[harmonic transition-state theory on optB88-vdW//rev-vdW-DF2] dissociation of adsorbed SiH4 into adsorbed SiH3 and H on (CH3)3CN-precovered Mo(110) (2.9 (CH3)3CN per nm²), slab area 1.75 × 10⁻¹⁴ cm² per cell (remark: the same calculation in rev-vdW-DF2 missed its lab check on clean surfaces' barriers; it may split as it lands): log10 of the forward rate constant in s⁻¹ (200 °C) = 11.2, log10 of the forward rate constant in s⁻¹ (300 °C) = 11.5, log10 of the forward rate constant in s⁻¹ (400 °C) = 11.7
[harmonic transition-state theory on r2SCAN+rVV10//rev-vdW-DF2] conversion of surface-bound AlH3F and RuF4 into surface-bound RuHF4 and AlH2F on Ru(0001) (remark: the same calculation in rev-vdW-DF2 missed its lab check on barriers; only an estimate, as no saddle converged): log10 of the forward rate constant in s⁻¹ (200 °C, per site at unit coverages) = -7.4, log10 of the forward rate constant in s⁻¹ (300 °C, per site at unit coverages) = -4.0, log10 of the forward rate constant in s⁻¹ (400 °C, per site at unit coverages) = -1.6, log10 of the backward rate constant in s⁻¹ (300 °C, per site at unit coverages) = 0.6
[harmonic transition-state theory on optB88-vdW//rev-vdW-DF2] decomposition of adsorbed (CH3)2NNH2 to adsorbed N(CH3)2 and adsorbed NH2 on Ir(111) with 9.7 preadsorbed F atoms per nm², slab area 1.03 × 10⁻¹⁴ cm² per cell (remark: the same calculation in rev-vdW-DF2 missed its lab check on clean surfaces' barriers; the barrier may be too low, as DFT didn't follow the whole path): log10 of the forward rate constant in s⁻¹ (200 °C) = 6.1, log10 of the forward rate constant in s⁻¹ (300 °C) = 7.4, log10 of the forward rate constant in s⁻¹ (400 °C) = 8.4, log10 of the backward rate constant in s⁻¹ (300 °C, per site at unit coverages) = 3.3
[harmonic transition-state theory on r2SCAN+rVV10//rev-vdW-DF2] reaction NH3* + F* → NH2* + HF* on Rh(111) precovered with 6.0 N per nm², slab area 1.01 × 10⁻¹⁴ cm² per cell (remark: the same calculation in rev-vdW-DF2 missed its lab check on clean surfaces' barriers; the layer has a lower arrangement that the search missed; a lower minimum lies just before the saddle; the slab's lower magnetic state isn't used): log10 of the forward rate constant in s⁻¹ (200 °C, per site at unit coverages) = 3.2, log10 of the forward rate constant in s⁻¹ (300 °C, per site at unit coverages) = 4.9, log10 of the forward rate constant in s⁻¹ (400 °C, per site at unit coverages) = 6.0